Simulation summary

Crystal & Symmetry & Method & Result \\
\hline
LaY$_7$O$_{12}$ & C2/c & TASK & calculated E$_g$ 5.99 eV \\
Cu$_2$TiCl$_6$ & P-1 & r2SCAN+rVV10 & density 3.42 g/cm³; formation energy with respect to competing phases -6 meV/atom; energy of cohesion 3.68 eV/atom \\